First-principles data

formula; case; method; remark; ⁶⁷Zn quadrupolar coupling constant C_Q [MHz]; electric-field-gradient (EFG) asymmetry η
non-crystalline InGaZnO4; "Zn atom (bonded to 4 O; 3.55 Å from the defect) at an O vacancy holding one H (charge -1; as H on metal; the missing O was bonded to 2 Ga and 1 Zn; nearest metals In at 2.0 Å, In at 2.1 Å, In at 2.4 Å, Ga at 2.8 Å and Ga at 3.5 Å)"; r2SCAN meta-GGA; "such values missed their lab check; a learned potential made the glass; it may ionize in a larger cell; metals trap two of the electrons, and in HSE06 such forms are almost never as stable as charge +1"; 24.6; 0.77